Calculated properties

Crystal  Case  Functional  Remark  Result
hydroxylated α-cristobalite SiO2(101) with 4.9 single silanols per nm²  etch step (*O)3Si(OH) + HF(g) → (*O)2SiF(OH) + *OH (HF breaking the Si-O back bond), 1.63 nm² cell  r2SCAN+rVV10  -  length of the new Si-F bond in the product 1.59 Å; length of the new O-H bond in the product 0.96 Å
H/Si(100)-(2×1) with H-Si-Si-H dimers  etch step (*Si)2(*SiH)SiF + HF(g) + H2O(g) → (*Si)2SiF2 + *SiH2 + H2O(g) (HF breaking the Si-Si dimer bond, with H2O as the proton's relay; doped with As; As in place of a subsurface Si, two bonds from the site), 1.18 nm² cell  r2SCAN+rVV10  a state is metallic, and so sensitive to the k-mesh; for very heavy doping, and the dopant's effect is uncertain by about 0.1 eV  length of the new Si-F bond in the product 1.60 Å; length of the new Si-H bond in the product 1.48 Å